Simulation summary

We ran r2SCAN + spin-orbit coupling on β-LiNaSO4 (space group No. 159) and found that its r2SCAN band gap with spin-orbit coupling is 6.51 eV.